Calculated properties

compound & case & theory & remark & defect charge q stable over the whole GaN bandgap [e] \\
\hline
N dangling bond back-bonded to two Si with H added, near the interface of Si3N4 with the polar faces of GaN & depth 4.6 Å in a-Si3N4 from interface 2 with the N face (000-1) of GaN & r2SCAN & one site in one model; shallow levels aren't counted; a lower structure may be missing; a form with H as a separate proton is probably lower & 0.00 \\